First-principles data

- one adsorbed Mn atom on an Au(100) substrate: r2SCAN+rVV10 closest Au separation at the diffusion saddle point (lowest-barrier hop) 2.52 Å, perpendicular height at the transition state for the most favourable hop, referenced to the clean surface's highest atom 1.94 Å, q_Bader(TS), lowest-barrier hop 0.79 e, Hirshfeld spin moment (absolute value) of the diffusing adatom at the top of the lowest hopping barrier 5.06 Bohr magnetons